r2SCAN run on Au2ZnSn in P21/m finished: absorption of a small sphere in water (400 to 700 nm) = 11 μm²/μm³, absorption of a small sphere in water (700 to 1350 nm) = 1.7 μm²/μm³
r2SCAN run on Mg4AgIn3 in P4/mmm finished: absorption of a small sphere in water (400 to 700 nm) = 7.9 μm²/μm³, absorption of a small sphere in water (700 to 1350 nm) = 1.5 μm²/μm³
r2SCAN run on Ca3Zn2Sn in Cmmm finished: absorption of a small sphere in water (400 to 700 nm) = 27 μm²/μm³, absorption of a small sphere in water (700 to 1350 nm) = 6.9 μm²/μm³
r2SCAN run on CaYRh2Zn in Imm2 finished: absorption of a small sphere in water (400 to 700 nm) = 17 μm²/μm³, absorption of a small sphere in water (700 to 1350 nm) = 6.1 μm²/μm³
r2SCAN run on MgCu3Zn3 in P63/m finished: absorption of a small sphere in water (400 to 700 nm) = 18 μm²/μm³, absorption of a small sphere in water (700 to 1350 nm) = 1.7 μm²/μm³
r2SCAN run on ScMg2 in I4/mmm finished: absorption of a small sphere in water (400 to 700 nm) = 17 μm²/μm³, absorption of a small sphere in water (700 to 1350 nm) = 5.4 μm²/μm³
r2SCAN run on Fe2ZnAl3 in P4/mmm finished: absorption of a small sphere in water (400 to 700 nm) = 14 μm²/μm³, absorption of a small sphere in water (700 to 1350 nm) = 5.3 μm²/μm³
r2SCAN+rVV10 run on BaPt2Bi2 in P2_1/m finished: absorption of a small sphere in water (400 to 700 nm) = 20 μm²/μm³, absorption of a small sphere in water (700 to 1350 nm) = 7.4 μm²/μm³
r2SCAN run on CaPdGa3 in I4mm finished: absorption of a small sphere in water (400 to 700 nm) = 22 μm²/μm³, absorption of a small sphere in water (700 to 1350 nm) = 4.0 μm²/μm³
r2SCAN run on Hf2MnB2 in P4/mbm finished: absorption of a small sphere in water (400 to 700 nm) = 10 μm²/μm³, absorption of a small sphere in water (700 to 1350 nm) = 5.4 μm²/μm³
r2SCAN run on titanium diarsenide in Pnma finished: absorption of a small sphere in water (400 to 700 nm) = 7.3 μm²/μm³, absorption of a small sphere in water (700 to 1350 nm) = 2.9 μm²/μm³
r2SCAN run on Sc3Ag2Al in P4/mmm finished: absorption of a small sphere in water (400 to 700 nm) = 23 μm²/μm³, absorption of a small sphere in water (700 to 1350 nm) = 6.7 μm²/μm³